Calculated properties

Crystal & Space group & Functional & Result \\
\hline
rhombohedral Ba2NiIr & R3m & r²SCAN+rVV10 & interband ε2 at 0.5 eV 18; interband ε2 at 0.75 eV 18; interband ε2 at 1 eV 18; interband ε2 at 1.25 eV 23; interband ε2 at 1.5 eV 19; interband ε2 at 2 eV 13 \\
TlBaVO4 & Pnma & r²SCAN & Vzz at the V nucleus -1.78 ×10²¹ V/m²; ηQ(V) 0.55; V NQCC (absolute value) 2.23 MHz; highest-frequency V NQR line 0.463 MHz \\